compound	case	theory	remark	ΔE_B(Zn 1s, initial state) with respect to the pristine-film Zn average [eV]	defect-induced initial-state shift in the Zn 1s binding energy of the same atom [eV]
amorphous Ga-Zn oxide (Ga:Zn = 1:5)	Zn atom (bonded to 4 O; 3.29 Å from the defect) at an O vacancy holding one H (charge -1; as H on metal; the missing O was bonded to 1 Ga and 2 Zn; nearest metals Ga at 1.5 Å, Zn at 1.5 Å, Zn at 1.9 Å, Zn at 3.1 Å and Zn at 3.2 Å)	DFT (r2SCAN)	not checked against measurements; a learned potential made the glass; it may ionize in a larger cell; metals trap two of the electrons, and in HSE06 such forms are almost never as stable as charge +1; without the cell's charged background, about 0.2 eV higher per unit of positive charge; with the core hole its sign may differ	-0.78	-0.02